Calculated properties

[PET-OMat-S (machine-learned potential)] Al5Fe (#140), neutral Al on the Fe site, 24-atom cell, Al-rich: formation energy E_f = 0.58 eV
[r2SCAN meta-GGA] Al5Co2Cu2Ir (010) surface (#12), 8.0 Å film: near-Fermi-level density of states (DOS, window half-width ≈ 0.2 eV) = 0.558 states/eV per atom
[DFT (PBEsol)] andalusite (Al2O5Si), Bi incorporated on the Si sublattice, 1 in 4 (remark: doubtful): total magnetization of the cell = 0.500 Bohr magnetons, largest local spin magnetic moment μ_spin = 0.104 Bohr magnetons
[DFT (PBEsol)] Co2Pt, thin film exposing the (001) face, about 11 Å thick: unit-cell parameter a = 3.647 Å, lattice constant b = 3.647 Å, average nearest-neighbour interatomic distance = 2.488 Å, distance between the outermost atomic planes = 9.040 Å
[DFT-LDA] Al2CoTi (#123), neutral vacant Co site, 32-atom cell, from the pure elements (remark: doubtful: it includes the strain energy of another functional's geometry): formation energy E_f = 1.10 eV
[HSE06 hybrid DFT] BeSiTe4Tl2 (100) surface (#121), 12.5 Å film: average nearest-neighbour interatomic distance = 2.696 Å, z_max − z_min of the slab's atomic positions = 11.15 Å, shortest interatomic contact = 2.468 Å
[r2SCAN meta-GGA] BiGaSe3 (010) surface (#11), 7.8 Å film (remark: doubtful: the cells may differ in a second way, such as a distortion that only some of them made, so their differences needn't come from the stated change): EA = 3.91 eV
[TM] MgHfAs2 (R-3m), (10-10) surface, 5.5 Å film: ionisation energy = 4.10 eV
[HSE12s] Zr3PtCu2Al3 (P-62m): calculated bandgap energy = 0.00 eV
[HSE06 hybrid DFT] MoSe2Te2W (#25): calculated maximum gap around the Fermi energy = 1.196 eV, calculated energy gap between occupied and unoccupied states = 1.196 eV
[DFT (PBEsol)] Au2Ba2OSr2 (#139) (remark: doubtful: the cell and its end members may not have kept one structure): enthalpy of mixing ΔH_mix from the I4/mmm end members Ba4Au2O and Sr4Au2O = 64.73 meV per atom
[DFT (PBEsol)] CdMgSe3Zn (#156): volume = 25.5 A^3/atom